| Formula | Space group | Functional | Remark | Mixing enthalpy with respect to F-43m AlP and F-43m InP [meV atom⁻¹] |
|---|---|---|---|---|
| aluminum indium phosphide (AlInP2) | #115 | PBE+D3(BJ) | doubtful: it includes the strain energy of another functional's geometry | 13.28 |